First-principles data

formula & space group & system & method & remark & result & measured \\
\hline
rhombohedral Bi₂SeS₂ & R3̄m, no. 166 & - & HSE06 + SOC & - & c-axis Seebeck coefficient αc (undoped, T = 300 K) 332 uV/K & - \\
rhombohedral NbLi₇O₆ & R3, no. 146 & Cl_O defect, site 9b at 0.05 0.35 0.93 & r2SCAN with HSE06 band edges & further charges may be stable; The perfect crystal gains by a distortion that a defect or a carrier set off in another calculation, so it is probably unstable at 0 K, and these numbers are for the undistorted form & classical hole capture barrier from the configuration coordinate diagram (initial charge 0) 3.04 eV & - \\
rock-salt LiCl & Fm-3m & - & SCAN & - & aggregate shear modulus 24.3 GPa; effective isotropic Young modulus Y 59.3 GPa; aggregate Poisson's ratio 0.222; elastic constant C11 62.1 GPa; elastic constant C12 22.3 GPa; elastic constant C13 22.3 GPa & shear modulus 20.04 GPa (rock salt, 300 K, Hill average of single-crystal constants, ultrasonic pulse), Young's modulus 47.97 GPa (NaCl structure, polycrystal, 298 K, Voigt-Reuss-Hill average of single-crystal constants, from single-crystal elastic constants), Poisson's ratio 0.248 (rock salt, 295 K, Hill average of single-crystal constants, ultrasonic pulse), C11 49.43 GPa (NaCl structure, single crystal, 298 K, adiabatic, ultrasonic), C12 23.1 GPa (single crystal, 295 K) \\
tetragonal RuCo₄Mn₅ & P4/mmm, no. 123 & - & r2SCAN + SOC & - & magnetocrystalline anisotropy energy per unit volume 0.16 MJ/m³; magnetocrystalline anisotropy energy 0.013 meV per magnetic atom; μ₀H_K 0.21 T; magnetic hardness parameter √(K/(μ₀M_s²)) 0.24; upper limit of the energy product 288 kJ/m³ & - \\
tetragonal ZnIrGe & P4/nmm, no. 129 & - & DFT (r2SCAN) & - & zz component of the Ir electric-field-gradient tensor in its principal axis system 2.74 ×10²¹ V/m²; asymmetry parameter of the electric field gradient at Ir 0.00; modulus of the iridium nuclear quadrupole coupling e²Qq/h 54.0 MHz; highest nuclear quadrupole resonance frequency of iridium 27.0 MHz & - \\
α-SnO & P4/nmm, no. 129 & Sb_Sn defect, in the growth that favours it most & r2SCAN+rVV10 with HSE06 band edges & further charges may be stable & defect formation energy of the +1 charge state for EF at the valence band edge 0.82 eV & - \\
SrBi2Nb2O9 & Cmc21 & Ti on Nb's site & r2SCAN with HSE06 band edges & further charges may be stable & (−1/+1) transition level above the valence band 0.97 eV; (−1/+1) transition level below the conduction band 2.66 eV & - \\
orthorhombic TiBaO₃ & - & Cl_O defect, site 4e at 0.5 0.24 0.27 & DD-RSH-CAM & further charges may be stable; By its imaginary polar vibration the perfect crystal would distort at 0 K, and these numbers are for the undistorted form & classical hole capture barrier from the configuration coordinate diagram (initial charge 0) 1.31 eV; vertical emission energy for radiative hole capture by the 0 state 2.56 eV & - \\
VPd5Pt6 & Immm & - & r2SCAN + SOC & - & magnetocrystalline anisotropy energy per unit volume 0.81 MJ/m³; magnetocrystalline anisotropy energy 0.91 meV per magnetic atom & - \\
monoclinic AuIr₂Y₆Te₃ & C2/m, no. 12 & 197Au Mössbauer parameters & r2SCAN+rVV10 & - & Mössbauer quadrupole splitting of gold 2.37 mm/s; zz component of the Au electric-field-gradient tensor in its principal axis system 22.3 ×10²¹ V/m²; asymmetry parameter of the electric field gradient at Au 0.08 & - \\
hexagonal VAlY₃S₇ & P6₃, no. 173 & - & DFT (r2SCAN) & - & paramagnetic Curie–Weiss temperature -297 K; minimum spin-wave velocity 0.79 km s⁻¹ & - \\
C9H9N & P21/c & - & r2SCAN+rVV10 & - & mean Bader effective charge QB of C 0.09 e; mean Bader effective charge QB of H 0.05 e & - \\
monoclinic K₈I₃Br₄ & C2/m, no. 12 & - & hybrid DFT (HSE06) & - & theoretical energy gap 0.56 eV & - \\
LiReO2F4 & P-421m & - & DFT (r2SCAN) & signs depend on the cell's orientation & d14 (SHG) -0.02 pm/V & - \\
orthorhombic Au₂Sr₆P & Pnnm, no. 58 & - & DFT (r2SCAN) & - & zz component of the Au electric-field-gradient tensor in its principal axis system 9.56 ×10²¹ V/m²; asymmetry parameter of the electric field gradient at Au 0.33; modulus of the gold nuclear quadrupole coupling e²Qq/h 126 MHz; highest nuclear quadrupole resonance frequency of gold 64.4 MHz & - \\
Bi(0001) coating on HfSi(111) (FeB type) & - & - & r2SCAN+rVV10 & - & work of adhesion (lesser of the work of separation and twice the metal surface energy) 0.48 J/m² & - \\